DFT results

compound  space group  case  theory  remark  result
amorphous ternary oxide containing indium and zinc in a mole ratio of 1 to 1  -  Zn atom (bonded to 4 O; 3.33 Å from the defect) at an O vacancy holding two H (charge +2; as one H on metal and a hydroxyl; the missing O was bonded to 3 In and 1 Zn; nearest metals Zn at 1.8 Å, In at 2.2 Å, In at 2.3 Å, In at 2.8 Å and In at 3.0 Å)  LAK on r²SCAN geometries  such values missed their lab check; a learned potential made the glass; the sign means little, as η is near 1  C_Q(⁶⁷Zn) -17.3 MHz
a-SiOC with 9% C and no H, with a single Rh interstitial  -  charge +1, mean over cells  HSE06 on r²SCAN geometries  not checked against measurements; the glass is a bond-switching model; an electronic state is unsure  Em (10 Å, from lowest-energy site) 1.84 eV
a-Si:H with C_H = 10 at.% (simulation cell: H₁₂Si₁₀₈)  -  reaction Si-Si + HBr → Si-Br + H-Si of one molecule with one Si-Si bond, at one 2.33 Å bond picked for a low transition state, with the attacked Si bonded to 4 Si, and the leaving Si to 4 Si at angles of 89°, 111° and 134° to the bond  r²SCAN+rVV10  barely checked against measurements; a learned potential made the glass; other bonds change too; probably about 0.2 eV too low, to judge by coupled cluster on molecules; the attacked bond doesn't fully break  activation barrier ΔE‡ referenced to the molecule's most stable precursor state at the bond 0.30 eV
arsenic triselenide  C2/m  Pd interstitial (Pdᵢ)  r²SCAN+rVV10 with HSE06 band edges  a lower state may be missing; a further charge may be stable; a charge may not be stable; this method missed its lab check  most positive stable charge state 2 e; lowest stable charge state 0.00 e
P substituting for Cu at the Σ5 (310)[001] symmetric tilt grain boundary in fcc Cu  -  one P atom per 0.20 nm² of boundary, pulled along its normal at 0 K with the lateral lattice held, 40-site bicrystal 3.6 Å across at its narrowest with boundaries 12 Å apart  r2SCAN meta-GGA  -  ½(σxx + σyy) at peak σzz, z along the loading normal, tension positive 7.6 GPa; tangential stress on the boundary plane at the peak normal stress 0.0 GPa
Al vacancy near the interface of SiO₂ on polar Al₀.₂₅Ga₀.₇₅N surfaces  -  1.4 Å into the Al0.25Ga0.75N from interface 2, the N face, (000-1), of Al0.25Ga0.75N against SiO2, at a site bonded to 4 N  HSE06 hybrid DFT  one site in one model; this method missed its lab check  14N isotropic hyperfine interaction at the main spin-bearing atom, charge state +2 24.5 MHz
α-alumina  -  Zr-C pair (Zr(Al)–C(O)), charge 0, spin 1/2, about C1 symmetry, nucleus: O with 4 Al at 1.86 to 1.97 Å, 2.63 Å from the atom with the most spin  r²SCAN on HSE06 geometries  -  ¹⁷O quadrupolar coupling constant CQ 2.05 MHz; N↑ − N↓ in the atom's Voronoi cell 0.035 electrons
adsorbed I atom on MnP-structured RhSi(011) (setting b < a < c) with Si termination and a precoverage of 20.2 Rh per nm²  -  1.58 nm² cell  r²SCAN+rVV10//rev-vdW-DF2  the same calculation in rev-vdW-DF2 missed its lab check on clean surfaces  adsorption energy ΔE_ads (exothermic negative) -3.90 eV; weakening of adsorption relative to the clean surface (positive if weaker) -1.31 eV
GaAs(110) slab with each top Ga terminated by a single OH and each top As by a single H  -  surface O atom (bonded to Ga, and to In of the adsorbate; level with the adsorbate-free surface's top heavy atom) beside the adsorbed product of the step O-H* + InMe3 → O-InMe2* + CH4, coverage 0.74 per nm²  r²SCAN+rVV10  the surface is metastable, as it has a lower form; the product may have lower forms  O–Ga bond length 1.76 Å; substrate–adsorbate bond distance d(O–In) 2.08 Å
rutile tin dioxide  -  In-In pair (In(Sn)–In(Sn)), charge +1, spin 3/2, about C1 symmetry, nucleus: Sn with 6 O at 2.01 to 2.17 Å, 3.79 Å from the atom with the most spin  DD-PBE0 on HSE06 geometries  a lower, rearranged state exists; a state with opposed spins is lower; the ground state is unsure  N↑ − N↓ in the atom's Voronoi cell -0.006 electrons
6-layer stack of WSe₂ in AbA BcB CaC AbA CaC BcB stacking  -  sites lettered from the bottom, anions in capitals  rev-vdW-DF2 with spin-orbit coupling  not checked against measurements  calculated energy gap 0.9 eV
reaction in water in which HF, acting with H₃PO₄, cleaves the Si–O bond of a Si(OSiH₃)(OH)F-OSiH₃ cluster used to model SiO₂  -  3 further explicit waters, etchant at 1 mol/L, its parts already together, associative path  LC-ωPBE-D3(BJ)/SMD//B3LYP-D4  this method missed its lab check  Gibbs free energy of the reactant complex relative to the separated reactants at 25 °C 26.1 kJ mol⁻¹; free energy of TS1 (Si–F formation with H transfer) relative to the isolated reactants at 25 °C 40.1 kJ mol⁻¹; G(TS2) − G(separated reactants) for H transfer at 25 °C 34.9 kJ mol⁻¹; second-intermediate free energy referenced to the free reactants (adduct, 25 °C) 30.2 kJ mol⁻¹; ΔG(TS3, Si–O cleavage) vs. separated reactants at 25 °C 39.4 kJ mol⁻¹; ΔGPC relative to isolated reactants (T = 25 °C) 20.4 kJ mol⁻¹